Calculated properties

formula  symmetry  system  theory  remark  result
tetragonal YSi2NbO8  I-4m2  -  PBE  -  orientationally averaged effective hole mass (harmonic average) 2.508 mₑ
Ta3N5  Cmcm  +1.6% biaxial strain in the (001) plane  PBE  doubtful  orientationally averaged effective hole mass (harmonic average) 0.484 mₑ; total energy per atom referenced to zero strain 9.718 meV per atom
ScGa2AlO6  R3  -1.2% uniaxial strain along [0001]  PBEsol  doubtful  orientationally averaged effective hole mass (harmonic average) 2.289 mₑ
tetragonal SrCaZr2O6  P4/mmm  -  PBE  doubtful  orientationally averaged effective hole mass (harmonic average) 1.248 mₑ
Zn2InAl3O8  Cm  -  PBE  doubtful  orientationally averaged effective hole mass (harmonic average) 2.023 mₑ
Ge3Si3N8  R3  -  PBEsol  doubtful  orientationally averaged effective hole mass (harmonic average) 1.468 mₑ
GaS  -  two-dimensional structure, biaxial strain ε_∥ = +1.5%  PBE  doubtful  orientationally averaged effective hole mass (harmonic average) 2.755 mₑ
RbKO  P4/nmm  -  PBEsol  doubtful  orientationally averaged effective hole mass (harmonic average) 3.463 mₑ
cubic Hf3SnO8  P-43m  -  MS2  doubtful  orientationally averaged effective hole mass (harmonic average) 1.596 mₑ
2H-Si0.5Ge0.5  -  -  r2SCAN  -  orientationally averaged effective hole mass (harmonic average) 0.181 mₑ; Hill-averaged shear modulus G_H 62.78 GPa; Young's modulus (Voigt–Reuss–Hill average) 151.1 GPa; C11 178.8 GPa; C12 45.61 GPa
cubic Cs2PbSnBr6  Fm-3m  uniaxially strained by +1.6% along [001], zero transverse strain  revTPSS  -  orientationally averaged effective hole mass (harmonic average) 0.120 mₑ
CdZnTe2  R3m  -2% biaxial strain in the (0001) plane  GLLB-SC  -  orientationally averaged effective hole mass (harmonic average) 0.205 mₑ